2×1-reconstructed (100) face of silicon with one hydrogen atom chemisorbed on every dimer atom, band of the Si-H stretch of SiH bonded to three Si (2 modes per cell) at the reacting site after the step Si-H* + Si(nPr)Cl3 → Si-Si(nPr)Cl2* + HCl, simulation cell of 1.2 nm² by r2SCAN+rVV10 (remark: not checked against measurements; this method's intensities are noisy on Si and Ge, and weak ones by twofold or more; the product may have lower forms) => infrared intensity (per cell, field normal to the surface) 16 km/mol
α-Ti3SiC2 by RPBE (remark: not checked against measurements) => squared Drude plasma energy (along a) 17.1 eV², squared Drude plasma energy (along c) 14.7 eV²
low-density amorphous InGaZnO4 (4.75 g/cm³), O atom (bonded to 2 In and 1 Ga; 2.95 Å from the defect) at interstitial H (charge -1; as a hydroxyl; nearest metals Zn at 2.4 Å, In at 2.7 Å, In at 2.8 Å, Zn at 2.9 Å and In at 2.9 Å) by HSE06 on r2SCAN geometries (remark: such values missed their lab check; a learned potential made the glass; metals trap two of the electrons, and in HSE06 such forms are almost never as stable as charge +1; includes a lasting rearrangement of the glass) => quadrupole coupling C_Q of ¹⁷O 5.50 MHz
SiH3 adlayer on the Si-terminated RhSi(011) surface (MnP-type structure, axes b < a < c), A = 1.58 nm² by rev-vdW-DF2 => work function (2.5 per nm²) 4.60 eV, mean Bader charge per adsorbate (2.5 per nm²) 0.22 e, work function (3.8 per nm²) 4.53 eV, mean Bader charge per adsorbate (3.8 per nm²) 0.19 e, work function (5.1 per nm²) 4.41 eV, mean Bader charge per adsorbate (5.1 per nm²) 0.13 e